aqueous Si(OSi(OH)3)(OH)2-OSi(OH)3, before any attack on the bond shown by the dash / B3LYP-D4/C-PCM / Si–O distance to the leaving group 1.627 Å
second intermediate in the aqueous cleavage of the Si-O bond of Si(C3H7)(OH)2-OSiH3 (a cluster model of a low-k film or a silane's monolayer) by HF, 3 further explicit waters, etchant at 1 mol/L, associative path; at this point: adduct / B3LYP-D4/C-PCM / Si–O distance to the leaving group 2.008 Å / new Si–F bond length 1.705 Å / angle between the newly bound group and the leaving group at the reaction center 173 deg
the second transition state in the aqueous cleavage of the Si-O bond of SiF2-O in the ring SiF2O(SiH2O)4 (a cluster model of SiO2) by HF with H3O⁺, 3 further explicit waters, etchant at 1 mol/L, its parts already together, associative path; at this point: H transfer / B3LYP-D4/C-PCM / Si–O distance to the leaving group 1.838 Å / magnitude of the imaginary wavenumber 384 cm^-1
first intermediate of Si–O bond scission in Si(OSiH$_{3}$)(OH)$_{2}$-OSiH$_{3}$ (SiO$_{2}$ cluster model) by H$_{3}$PO$_{4}$ in water, 3 further explicit waters, etchant at 1 mol/L, associative path; at this point: adduct / B3LYP-D4/C-PCM / Si–O distance to the leaving group 1.662 Å
intermediate in the aqueous cleavage of the Si-O bond of Si(CH2SiH3)(OH)2-OSiH3 (a cluster model of a low-k film or a silane's monolayer) by water, 3 further explicit waters, in pure water, associative path; at this point: adduct / B3LYP-D4/C-PCM / Si–O distance to the leaving group 1.772 Å
the third transition state in the aqueous cleavage of the Si-O bond of Si(OH)2(O⁻)-OSiH3 (a cluster model of SiO2 in an alkali) by water (helped by H3PO4), 3 further explicit waters, etchant at 1 mol/L, associative path; at this point: H transfer / B3LYP-D4/C-PCM / Si–O distance to the leaving group 1.874 Å / magnitude of the imaginary wavenumber 590 cm^-1
Si(OH)$_{3}$-OTi(OH)$_{3}$(aq), before any attack on the bond shown by the dash / B3LYP-D4/C-PCM / Si–O distance to the leaving group 1.634 Å
the third transition state in the aqueous cleavage of the Si-O bond of Si(OH)F2-OSiH3 (a cluster model of SiO2) by acid hydrolysis with H3O⁺, 3 further explicit waters, etchant at 1 mol/L, associative path; at this point: H transfer / B3LYP-D4/C-PCM / Si–O distance to the leaving group 1.887 Å / magnitude of the imaginary wavenumber 426 cm^-1
the first transition state in the aqueous cleavage of the Si-O bond of Si(OH)3-OAs(OH)2 (a cluster model of arsenic-doped oxide) by H3PO4, 3 further explicit waters, etchant at 1 mol/L, associative path; at this point: Si-O forms / B3LYP-D4/C-PCM / Si–O distance to the leaving group 1.648 Å / magnitude of the imaginary wavenumber 124 cm^-1 / forming Si–O bond distance 2.174 Å / ∠(incoming group···central atom–leaving group) 83 deg
the second transition state in the aqueous cleavage of the Si-O bond of Si(NHSiH3)(OSiH3)(OH)-OSiH3 (a cluster model of silicon oxynitride) by F⁻, 3 further explicit waters, etchant at 1 mol/L, associative path; at this point: Si-O breaks / B3LYP-D4/C-PCM / Si–O distance to the leaving group 2.463 Å / magnitude of the imaginary wavenumber 127 cm^-1
saddle point of the gas-phase Si(CH$_{3}$)$_{3}$(OCH$_{3}$) + Si(NH$_{2}$)(OSiH$_{3}$)$_{3}$ → Si(CH$_{3}$)$_{3}$(NH$_{2}$) + Si(OCH$_{3}$)(OSiH$_{3}$)$_{3}$ reaction, singlet path; second reactant: a molecular model of an amino group on oxide; surface modeled: silicon oxynitride / ωB97X-D3(BJ) / forming Si–O bond length 1.84 Å / BO_Mayer(Si–O) of the forming bond 0.74
the fifth transition state in the aqueous cleavage of the Si-O bond of Si(NH2)3-OSiH3 (a cluster model of silicon oxynitride) by HF with H3O⁺, 3 further explicit waters, etchant at 1 mol/L, its parts already together, associative path; at this point: H transfer / B3LYP-D4/C-PCM / Si–O distance to the leaving group 1.834 Å / magnitude of the imaginary wavenumber 511 cm^-1
second intermediate in the aqueous cleavage of the Si-O bond of SiH(OH)2-OSiH3 (a cluster model of hydrogen silsesquioxane) by HF, 3 further explicit waters, etchant at 1 mol/L, associative path; at this point: adduct / B3LYP-D4/C-PCM / Si–O distance to the leaving group 1.943 Å / new Si–F bond length 1.699 Å / angle between the newly bound group and the leaving group at the reaction center 179 deg
the second transition state in the aqueous cleavage of the Si-O bond of Si(CH2Cl)(OH)2-OSiH3 (a cluster model of a low-k film or a silane's monolayer) by H3PO4, 3 further explicit waters, etchant at 1 mol/L, associative path; at this point: Si-O breaks and H transfer / B3LYP-D4/C-PCM / Si–O distance to the leaving group 1.935 Å / magnitude of the imaginary wavenumber 701 cm^-1
TS2 structure for aqueous-phase Si–O scission of Si(OH)$_{3}$-OSi(OH)$_{3}$ (a molecular model of SiO$_{2}$) by the OH⁻ anion, 1 further explicit water, etchant at 1 mol/L, associative path; at this point: Si-O breaks / B3LYP-D4/C-PCM / Si–O distance to the leaving group 2.216 Å / magnitude of the imaginary wavenumber 159 cm^-1
the second intermediate in the aqueous cleavage of the Si-O bond of Si((CH2)3NH2)(OH)2-OSiH3 (a cluster model of a low-k film or a silane's monolayer) by water, 3 further explicit waters, in pure water, associative path; at this point: adduct / B3LYP-D4/C-PCM / Si–O distance to the leaving group 1.806 Å
the first intermediate in the aqueous cleavage of the Si-O bond of Si(OH)F2-OSiH3 (a cluster model of SiO2) by H3PO4 with H3O⁺, 3 further explicit waters, etchant at 1 mol/L, its parts already together, associative path; at this point: adduct / B3LYP-D4/C-PCM / Si–O distance to the leaving group 1.661 Å
first intermediate in the aqueous cleavage of the Si-O bond of Si(OH)2-O in the ring Si(OH)2O(Si(OH)2O)3 (a cluster model of SiO2) by HF, 3 further explicit waters, etchant at 1 mol/L, associative path; at this point: adduct / B3LYP-D4/C-PCM / Si–O distance to the leaving group 1.643 Å / new Si–F bond length 1.715 Å / angle between the newly bound group and the leaving group at the reaction center 94 deg
the fourth intermediate in the aqueous cleavage of the Si-O bond of SiF3-OSi(NH2)3 (a cluster model of silicon oxynitride) by OH⁻, 3 further explicit waters, etchant at 1 mol/L, associative path; at this point: adduct / B3LYP-D4/C-PCM / Si–O distance to the leaving group 1.769 Å
fourth transition state in the aqueous cleavage of the Si-O bond of Si(NH2)(OH)2-OSiH3 (a cluster model of silicon oxynitride) by acid hydrolysis with H3O⁺, 3 further explicit waters, etchant at 1 mol/L, associative path; at this point: Si-O breaks / B3LYP-D4/C-PCM / Si–O distance to the leaving group 2.198 Å / magnitude of the imaginary wavenumber 99 cm^-1
second transition state in the aqueous cleavage of the Si-O bond of SiH2(SiH3)-OH (a cluster model of silicon) by HF2⁻, 3 further explicit waters, etchant at 1 mol/L, associative path; at this point: Si-O breaks and 2 H transfers / B3LYP-D4/C-PCM / Si–O distance to the leaving group 1.955 Å / magnitude of the imaginary wavenumber 571 cm^-1
second intermediate in the aqueous cleavage of the Si-O bond of Si(OSiH3)3-OH (a cluster model of SiO2) by HF with H3PO4, 3 further explicit waters, etchant at 1 mol/L, its parts already together, associative path; at this point: adduct / B3LYP-D4/C-PCM / Si–O distance to the leaving group 1.659 Å / new Si–F bond length 1.694 Å / angle between the newly bound group and the leaving group at the reaction center 94 deg
second transition state in the aqueous cleavage of the Si-O bond of Si(OH)2F-OSi(OH)3 (a cluster model of SiO2) by HF with H3PO4, 3 further explicit waters, etchant at 1 mol/L, its parts already together, associative path; at this point: H transfer / B3LYP-D4/C-PCM / Si–O distance to the leaving group 1.902 Å / magnitude of the imaginary wavenumber 356 cm^-1
the third transition state in the aqueous cleavage of the Si-O bond of Si(OH)3-OSiH3 (a cluster model of SiO2) by water (helped by H2PO4⁻), 3 further explicit waters, etchant at 1 mol/L, associative path; at this point: Si-O breaks and H transfer / B3LYP-D4/C-PCM / Si–O distance to the leaving group 1.879 Å / magnitude of the imaginary wavenumber 606 cm^-1